Calculated properties

Formula & System & Theory & Remark & Quadrupole coupling C_Q of ⁷¹Ga [MHz] & Field-gradient asymmetry η \\
\hline
InGaZnO₄ (amorphous, low density, 5.53 g/cm³) & Ga atom (bonded to 4 O; to 5 O without the defect; 2.42 Å from the defect) at an O vacancy (charge +2; the missing O was bonded to 3 Ga and 1 Zn; nearest metals Ga at 2.1 Å, Zn at 2.3 Å, Ga at 2.4 Å, Ga at 2.4 Å and Ga at 3.1 Å) & r²SCAN & such values missed their lab check; a learned potential made the glass & 13.0 & 0.85 \\